Computed values

crystal & system & theory & remark & result \\
\hline
bare amorphous InGaZnO₄ substrate & Cl atom (bonded to Hf, and to Zn of the surface) of intact adsorbed HfCl4, θ = 0.86 nm⁻² & r2SCAN on r2SCAN+rVV10 geometries & one small patch, and a learned potential made the glass & Q_Bader of Cl (ground state) -0.63 e; net Bader charge of the core-ionized chlorine atom, core-hole charge included 0.05 e; number of electrons gained by the adsorbate on core-hole formation from Bader analysis, which overestimates the charge transfer 0.26 \\
clean (110) surface of molybdenum & Cl atom (bonded to Si, and to Mo of the surface) of intact adsorbed SiH2Cl2, θ = 0.89 nm⁻² & r2SCAN on r2SCAN+rVV10 geometries & at best metastable, as a reacted form is lower & Q_Bader of Cl (ground state) -0.71 e; net Bader charge of the core-ionized chlorine atom, core-hole charge included -0.10 e; number of electrons gained by the adsorbate on core-hole formation from Bader analysis, which overestimates the charge transfer 0.61 \\
Ru(0001)-p(2×2)-O (θ = 1/4, hcp sites) & Cl atom (bonded to B, and to Ru of the surface) of intact adsorbed BCl3, θ = 0.99 nm⁻² & r2SCAN on r2SCAN+rVV10 geometries & at best metastable, as a reacted form is lower & Q_Bader of Cl (ground state) -0.59 e; net Bader charge of the core-ionized chlorine atom, core-hole charge included -0.03 e; number of electrons gained by the adsorbate on core-hole formation from Bader analysis, which overestimates the charge transfer 0.59 \\
bare MgO(100) surface & Cl atom (bonded to Si, and to Mg of the surface; one of 2 alike) of intact adsorbed SiH2Cl2, θ = 0.71 nm⁻² & r2SCAN on r2SCAN+rVV10 geometries & a bond of the surface opens & Q_Bader of Cl (ground state) -0.81 e; net Bader charge of the core-ionized chlorine atom, core-hole charge included -0.02 e; number of electrons gained by the adsorbate on core-hole formation from Bader analysis, which overestimates the charge transfer 0.13 \\
clean (111) surface of iridium & Cl atom (bonded to 3 Ir of the surface) of the adsorbed product of the step AlCl3 → AlCl2* + Cl*, θ = 0.98 nm⁻² & r2SCAN on r2SCAN+rVV10 geometries & the product may have lower forms & Q_Bader of Cl (ground state) -0.34 e; net Bader charge of the core-ionized chlorine atom, core-hole charge included 0.02 e; number of electrons gained by the adsorbate on core-hole formation from Bader analysis, which overestimates the charge transfer 0.67 \\
bare TiN(100) surface & Cl atom (bonded to Ti of the surface) of the adsorbed product of the step MoCl5 → MoCl4* + Cl*, θ = 0.86 nm⁻² & r2SCAN on r2SCAN+rVV10 geometries & the product may have lower forms & Q_Bader of Cl (ground state) -0.66 e; net Bader charge of the core-ionized chlorine atom, core-hole charge included 0.00 e; number of electrons gained by the adsorbate on core-hole formation from Bader analysis, which overestimates the charge transfer 0.52 \\
Si(100)-(2×1), with one NH2 and one H on each dimer, and every NH2 on the same side of the row & Cl atom (bonded to Si; Cl-Si 2.18 Å) of intact adsorbed SiH2Cl2, coverage 0.85 per nm² & r2SCAN on r2SCAN+rVV10 geometries & at best metastable, as a reacted form is lower & Q_Bader of Cl (ground state) -0.79 e; net Bader charge of the core-ionized chlorine atom, core-hole charge included 0.00 e; number of electrons gained by the adsorbate on core-hole formation from Bader analysis, which overestimates the charge transfer 0.12 \\
bare α-Al2O3(0001) & Cl atom (bonded to Al of the surface) of the adsorbed product of the step SiMe3Cl → SiMe3* + Cl*, coverage 0.73 per nm² & r2SCAN on r2SCAN+rVV10 geometries & the product may have lower forms & Q_Bader of Cl (ground state) -0.84 e; net Bader charge of the core-ionized chlorine atom, core-hole charge included 0.02 e; number of electrons gained by the adsorbate on core-hole formation from Bader analysis, which overestimates the charge transfer 0.13 \\
OH-terminated m-HfO₂(-111) (terminal OH: 2.3 nm⁻², bridging OH: 2.3 nm⁻²) & Cl atom (bonded to Hf of the surface; accepting an H bond from O) of reacted SiH3Cl (split into SiH3 (on Hf and O) and Cl (on Hf)), θ = 0.76 nm⁻² & r2SCAN on r2SCAN+rVV10 geometries & other products may be lower & Q_Bader of Cl (ground state) -0.72 e; net Bader charge of the core-ionized chlorine atom, core-hole charge included 0.04 e; number of electrons gained by the adsorbate on core-hole formation from Bader analysis, which overestimates the charge transfer 0.21 \\
hydroxylated monoclinic ZrO2(-111), with 4.5 bridging OH per nm² & Cl atom (in ClMoO2; bonded to Mo) of the adsorbed product of the step O-H* + MoO2Cl2 → O-MoO2Cl* + HCl, coverage 0.75 per nm² & r2SCAN on r2SCAN+rVV10 geometries & the product may have lower forms & Q_Bader of Cl (ground state) -0.51 e; net Bader charge of the core-ionized chlorine atom, core-hole charge included 0.12 e; number of electrons gained by the adsorbate on core-hole formation from Bader analysis, which overestimates the charge transfer 0.31 \\
an extra Cl atom in amorphous WN & in one cell, at the most stable site, with nearby atoms W 2.43, W 2.58, N 2.79 Å away & r²SCAN & a most stable site has a host atom moved to another place, and a lower one may have been missed; a learned potential made the glass & QTAIM charge on Cl -0.60 e; approximate partial volume of Cl 31.8 Å³; greatest distance moved by a host atom (one of the tungsten atoms) 1.98 Å \\
dried amorphous SiO2, with strained, exposed Si and 1.4 free OH per nm² & Cl atom (in Cl5Ta; bonded to Ta; Cl-Ta 2.32 Å; one of 3 alike) of reacted TaCl5 (inserted into a surface Si-O bond), coverage 0.69 per nm² & r2SCAN on r2SCAN+rVV10 geometries & one small patch, and a learned potential made the glass; the surface is metastable, as it has a lower form; other products may be lower & Q_Bader of Cl (ground state) -0.52 e; net Bader charge of the core-ionized chlorine atom, core-hole charge included 0.10 e; number of electrons gained by the adsorbate on core-hole formation from Bader analysis, which overestimates the charge transfer 0.13; range of initial-state Cl 2p3/2 core-level shifts among like atoms (max − min) 0.12 eV \\